Computed values

Al2InVBa2S8 (space group P-42m, No. 111) by r2SCAN+rVV10 → volume 26.5 Å³/atom
C16H4Cl4As4 (space group P-1, No. 2) by rVV10 → volume 15.2 Å³/atom